Al0.25Ga0.75N capped with Si3N4 on its polar surfaces, Al atom (bonded to 3 N at 1.92 to 1.93 Å; 0.0 Å from the defect's centre; 0.7 Å into the Al0.25Ga0.75N from the interface at the metal face (0001) of Al0.25Ga0.75N) at an Al dangling bond (backed by three N) (charge 0; spin moment 1 μB; 0.7 Å into the Al0.25Ga0.75N from the interface at the metal face (0001) of Al0.25Ga0.75N) in a stack
functional: PBEsol ΔSCF on HSE06 geometries
remark: atoms' shifts narrowly missed their lab check; one small model of the interface; the frozen core made Al's shifts 12% off in test molecules
ΔEB^initial(Al 2p) vs. the same atom without the defect: 0.51 eV
final-state component of the Al 2p CLS vs. the same atom in the defect-free cell: -0.30 eV